DFT results

Formula & Space group & System & Functional & Remark & Result \\
\hline
cubic diamond (carbon) & - & substitutional Cu atom, charge state -1, 2 unpaired electrons, free-carrier scattering neglected, defect concentration 1 × 10²⁰ cm⁻³ & PBEsol (partly with r²SCAN force constants) + T-matrix and Boltzmann transport & the same calculation in r2SCAN missed its lab check on dopants that give free carriers; leaves out scattering by the defect's spin or reorientation; rough, as its spin state depends on the k-points & lattice thermal conductivity at 300 K (free paths limited by boundaries to 20 nm) 60.6 W/(m K); lattice thermal conductivity at 300 K (free paths limited by boundaries to 100 nm) 147 W/(m K); lattice thermal conductivity at 300 K (free paths limited by boundaries to 1000 nm) 243 W/(m K) \\
3C-silicon carbide & - & Sc at the Si position, q = -1, defect density 1×10²⁰ cm⁻³, without phonon-carrier scattering & r²SCAN + T-matrix and Boltzmann transport & this method missed its lab check on dopants that give free carriers; the defect's scattering is probably a little low; may not be converged in the phonon mesh & lattice thermal conductivity at 300 K (with only the defect's force-constant change) 289 W/(m K) \\
α-alumina & R3̄c & vacant O lattice site, q = +2, defect density 1×10²⁰ cm⁻³, without phonon-carrier scattering & PBEsol (partly with r²SCAN force constants) + T-matrix and Boltzmann transport & the same calculation in r2SCAN missed its lab check on dopants that give free carriers; the defect's scattering is probably a little low; a lower structure may have been missed; this charge state may not be the stable one & lattice thermal conductivity at 300 K (perpendicular to c) 30.1 W/(m K); lattice thermal conductivity at 300 K (along c) 30.2 W/(m K) \\
zinc blende gallium arsenide & - & Gd at the Ga position, electrically neutral & r²SCAN + T-matrix and Boltzmann transport & this method missed its lab check & lattice thermal conductivity at 300 K (1e17 defects/cm³) 42.3 W/(m K); lattice thermal conductivity at 300 K (1e18 defects/cm³) 40.5 W/(m K); lattice thermal conductivity at 300 K (1e19 defects/cm³) 33.4 W/(m K); lattice thermal conductivity at 300 K (1e20 defects/cm³) 19.3 W/(m K); lattice thermal conductivity at 300 K (1e21 defects/cm³) 7.64 W/(m K) \\
monoclinic gallium oxide & - & interstitial Cu atom, charge state +1, free-carrier scattering neglected, defect concentration 1×10²⁰ cm⁻³, lattice parameters b < c < a & r²SCAN + T-matrix and Boltzmann transport & this method missed its lab check on dopants that give free carriers; the defect's scattering is probably a little low & lattice thermal conductivity at 300 K (along a) 12.1 W/(m K); lattice thermal conductivity at 300 K (along b) 18.9 W/(m K); lattice thermal conductivity at 300 K (perpendicular to a and b) 15.6 W/(m K) \\
α-germanium & - & substitutional Be atom, defect charge -2, carrier-phonon scattering not included & HSE06 (partly with r²SCAN force constants) + T-matrix and Boltzmann transport & the same calculation in r2SCAN missed its lab check on dopants that give free carriers; from a small supercell, whose images affect the defect strongly & lattice thermal conductivity at 300 K (1e17 defects/cm³) 66.5 W/(m K); lattice thermal conductivity at 300 K (1e18 defects/cm³) 66.2 W/(m K); lattice thermal conductivity at 300 K (1e19 defects/cm³) 64.2 W/(m K); lattice thermal conductivity at 300 K (1e20 defects/cm³) 51.6 W/(m K); lattice thermal conductivity at 300 K (1e21 defects/cm³) 25.8 W/(m K) \\
wurtzite aluminum nitride & P6₃mc & interstitial W atom, neutral charge state, defect density 1×10²⁰ cm⁻³ & PBEsol (partly with r²SCAN force constants) + T-matrix and Boltzmann transport & the same calculation in r2SCAN missed its lab check; from a small supercell, whose images affect the defect strongly & lattice thermal conductivity at 300 K (perpendicular to c) 72.7 W/(m K); lattice thermal conductivity at 300 K (along c) 78.7 W/(m K) \\
ZnInGaO4 & R3m & Al on Zn's site, ordered model, charge +1, no free-carrier scattering, 1e20 defects/cm³ & r²SCAN + T-matrix and Boltzmann transport & this method missed its lab check on dopants that give free carriers; the defect's scattering is probably a little low; the real, disordered material conducts heat much less well & lattice thermal conductivity at 300 K (perpendicular to c) 24.5 W/(m K); lattice thermal conductivity at 300 K (along c) 18.6 W/(m K) \\
zinc blende indium phosphide & F4̄3m & Pb at the In position, q = +1, defect density 1×10²⁰ cm⁻³, without phonon-carrier scattering & r²SCAN + T-matrix and Boltzmann transport & this method missed its lab check on dopants that give free carriers & lattice thermal conductivity at 300 K (with only the defect's mass change) 29.0 W/(m K) \\
BN & F-43m & Ge on B's site, charge +1, no free-carrier scattering & r²SCAN + T-matrix and Boltzmann transport & this method missed its lab check on dopants that give free carriers; the defect's scattering is probably a little low & lattice thermal conductivity at 300 K (1e17 defects/cm³) 810 W/(m K); lattice thermal conductivity at 300 K (1e18 defects/cm³) 781 W/(m K); lattice thermal conductivity at 300 K (1e19 defects/cm³) 644 W/(m K); lattice thermal conductivity at 300 K (1e20 defects/cm³) 348 W/(m K); lattice thermal conductivity at 300 K (1e21 defects/cm³) 110 W/(m K) \\
β-silicon nitride & - & Y at the Si position, direction-averaged, defect charge -1, carrier-phonon scattering not included & HSE06 (partly with r²SCAN force constants) + T-matrix and Boltzmann transport & the same calculation in r2SCAN missed its lab check on dopants that give free carriers; the defect's scattering is probably a little low; this method makes the pure crystal's conductivity far too high & lattice thermal conductivity at 300 K (1e17 defects/cm³) 203 W/(m K); lattice thermal conductivity at 300 K (1e18 defects/cm³) 190 W/(m K); lattice thermal conductivity at 300 K (1e19 defects/cm³) 135 W/(m K); lattice thermal conductivity at 300 K (1e20 defects/cm³) 55.0 W/(m K) \\
wurtzite GaN & P63mc & Ag on Ga's site, charge -2, no free-carrier scattering, 1e20 defects/cm³, averaged over directions & r²SCAN + T-matrix and Boltzmann transport & this method missed its lab check on dopants that give free carriers; the defect's scattering is probably a little low & lattice thermal conductivity at 300 K (free paths limited by boundaries to 20 nm) 15.4 W/(m K); lattice thermal conductivity at 300 K (free paths limited by boundaries to 100 nm) 31.9 W/(m K); lattice thermal conductivity at 300 K (free paths limited by boundaries to 1000 nm) 53.2 W/(m K) \\
monoclinic HfO2 & P21/c & Si on Hf's site, neutral, Si relaxed off the site, averaged over directions & HSE06 (partly with r²SCAN force constants) + T-matrix and Boltzmann transport & the same calculation in r2SCAN missed its lab check; the host's anharmonic force constants fit less well than usual & lattice thermal conductivity at 300 K (1e17 defects/cm³) 13.0 W/(m K); lattice thermal conductivity at 300 K (1e18 defects/cm³) 13.0 W/(m K); lattice thermal conductivity at 300 K (1e19 defects/cm³) 12.5 W/(m K); lattice thermal conductivity at 300 K (1e20 defects/cm³) 9.63 W/(m K); lattice thermal conductivity at 300 K (1e21 defects/cm³) 4.67 W/(m K) \\
zinc blende GeSi & - & interstitial Mg atom, ordered cell, defect charge +2, defect density 1e20 cm⁻³, scattering by free carriers not included & PBEsol (partly with r²SCAN force constants) + T-matrix and Boltzmann transport & the same calculation in r2SCAN missed its lab check on dopants that give free carriers; the real, disordered material conducts heat much less well & lattice thermal conductivity at 300 K (with only the defect's force-constant change, as if it had no mass) 80.3 W/(m K) \\